Computed values

[DFT-r2SCAN] 4H-silicon carbide, Ir interstitial defect, 4H polytype, charge -1 (remark: such values missed their lab check): mean initial-state C 1s binding energy shift of 2 atoms at 3.9 Å from the defect centre, relative to the pristine crystal = -0.55 eV